PtWS₂Se₂ (space group C2/m), under 1 GPa; LDA; calculated band gap 0.00 eV